DFT results

- monoclinic HfO2 (space group P21/c), Ba on Hf's site next to S on O's site, in its lowest form at each charge: hybrid DFT (HSE06) (remark: not checked against measurements) lowest principal value of the elastic dipole tensor for q = -2, EF = E_VBM (positive = expansive) 15.7 eV, P2 (principal elastic dipole components ordered P1 ≤ P2 ≤ P3, positive = expansive), q = -2, EF = E_VBM 39.5 eV, largest principal value of the elastic dipole tensor in charge state -2 with the Fermi level at the VBM (positive for lattice expansion) 49.7 eV
- 4H-SiC, Si_C-H_i complex, lowest-energy configuration for each charge state: hybrid DFT (HSE06) (remark: not checked against measurements) lowest principal value of the elastic dipole tensor for q = +1, EF = E_VBM (positive = expansive) 19.7 eV, P2 (principal elastic dipole components ordered P1 ≤ P2 ≤ P3, positive = expansive), q = +1, EF = E_VBM 23.7 eV, largest principal value of the elastic dipole tensor in charge state +1 with the Fermi level at the VBM (positive for lattice expansion) 24.9 eV
- monoclinic ZrO2 (space group P21/c), Ca on Zr's site next to a vacancy of O, in its lowest form at each charge: hybrid DFT (HSE06) (remark: the supercell may bias an open shell's anisotropy; not checked against measurements) lowest principal value of the elastic dipole tensor for q = -1, EF = E_VBM (positive = expansive) 3.4 eV, P2 (principal elastic dipole components ordered P1 ≤ P2 ≤ P3, positive = expansive), q = -1, EF = E_VBM 4.4 eV, largest principal value of the elastic dipole tensor in charge state -1 with the Fermi level at the VBM (positive for lattice expansion) 10.5 eV
- wurtzite AlN, Be_Al-Ge_Al complex, lowest-energy configuration for each charge state: DD-r2SCAN (remark: not checked against measurements) lowest principal elastic dipole moment at charge 0 (positive sign: defect expands the lattice) -6.0 eV, middle principal value of the elastic dipole tensor Pij at q = 0 (positive = expands the crystal) -5.6 eV, largest principal value of the elastic dipole tensor in charge state 0 (positive for lattice expansion) -4.8 eV
- alpha-Al2O3 (space group R-3c), Hf on Al's site next to N on O's site, in its lowest form at each charge: DFT (r2SCAN) (remark: the supercell may bias an open shell's anisotropy; not checked against measurements) lowest principal value of the elastic dipole tensor for q = +1, EF = E_VBM (positive = expansive) 15.8 eV, P2 (principal elastic dipole components ordered P1 ≤ P2 ≤ P3, positive = expansive), q = +1, EF = E_VBM 18.8 eV, largest principal value of the elastic dipole tensor in charge state +1 with the Fermi level at the VBM (positive for lattice expansion) 23.8 eV
- hexagonal GeO2, Al_Ge-Al_Ge complex, lowest-energy configuration for each charge state: DD-r2SCAN (remark: the supercell may bias an open shell's anisotropy; not checked against measurements) lowest principal value of the elastic dipole tensor for q = -1, EF = E_VBM (positive = expansive) 0.0 eV, P2 (principal elastic dipole components ordered P1 ≤ P2 ≤ P3, positive = expansive), q = -1, EF = E_VBM 1.9 eV, largest principal value of the elastic dipole tensor in charge state -1 with the Fermi level at the VBM (positive for lattice expansion) 3.9 eV
- diamond cubic Si, Bi_Si-Si_i complex, lowest-energy configuration for each charge state: DD-r2SCAN lowest principal elastic dipole moment at charge 0 (positive sign: defect expands the lattice) 8.7 eV, middle principal value of the elastic dipole tensor Pij at q = 0 (positive = expands the crystal) 10.1 eV, largest principal value of the elastic dipole tensor in charge state 0 (positive for lattice expansion) 31.6 eV